Computed values

Q: What does PBEsol give for Ge_As in CoAsO₄ in No. 30 (1-in-4 replacement)?
A: The total spin magnetic moment of the cell is 1 μB and the largest local magnetic moment (spin contribution) is 0.259 μB.

Task: estimate the PBEsol result for the (112̄0) surface plane of LaFeO₃ in No. 167 (5.4 Å thick layer).
Answer: DOS near E_F (about ±0.2 eV) 0.528 states/eV per atom and largest local magnetic moment (spin contribution) 2.801 μB